Computed values

Calculations on the reaction dmbd* + O* → CH3C(CH)C(CH2)CH3* + OH* on Ru(0001) (dmbd: 2,3-dimethylbutadiene) with RPBE//rev-vdW-DF2 yield an E_act vs. separately adsorbed reactants of 1.35 eV.

Calculations on the reaction Rh(hfac)(CO)2* + O* → Rh(CF3C(O)CC(CF3)O)(CO)2* + OH* on Rh(111) (hfac: hexafluoroacetylacetonate) with optB88-vdW//rev-vdW-DF2 (remark: the same calculation in rev-vdW-DF2 missed its lab check) yield an E_act vs. separately adsorbed reactants of 1.89 eV.

Calculations on acac* + H₂O* → Hacac* + OH* on Mo(321) (Hacac: acetylacetone (enol), acac: acetylacetonate) with optB88-vdW//rev-vdW-DF2 (remark: the same calculation in rev-vdW-DF2 missed its lab check) yield an E_act vs. separately adsorbed reactants of 0.39 eV.

Calculations on the CCHCH₂O + O → CCHCHO + OH reaction with all species adsorbed on Co(0001) with optB88-vdW//rev-vdW-DF2 (remark: the same calculation in rev-vdW-DF2 missed its lab check) yield an E_act vs. separately adsorbed reactants of 1.15 eV.

With rev-vdW-DF2, we obtain for the surface reaction TaBr₅(ads) + AlH₂(ads) → TaBr₄(ads) + AlH₂Br(ads) on Al-terminated Al₃Ta(110) (remark: this method missed its lab check; only an estimate, as no saddle converged) an E_act vs. separately adsorbed reactants of 0.00 eV.

With r²SCAN+rVV10//rev-vdW-DF2, we obtain for the surface reaction C5H5* + O* → cyclo[CCHCHCHCH]* + OH* over Ir(111) (remark: the same calculation in rev-vdW-DF2 missed its lab check) an E_act vs. separately adsorbed reactants of 1.81 eV.